Calculated properties

| Formula | Case | Functional | Remark | ¹⁷O C_Q [MHz] |
|---|---|---|---|---|
| amorphous InGaZnO₄ (a-InGaZnO₄) | O atom (bonded to 1 In, 1 Ga and 2 Zn; 2.74 Å from the defect) at an O vacancy holding two H (charge 0; as two H on metals; the missing O was bonded to 1 Ga and 2 Zn; nearest metals Zn at 1.5 Å, Zn at 2.7 Å, Zn at 2.8 Å, Zn at 3.5 Å and Ga at 3.5 Å) | HSE06 on r2SCAN geometries | such values missed their lab check; a learned potential made the glass; the structure isn't a minimum in HSE06; includes a lasting rearrangement of the glass | -1.56 |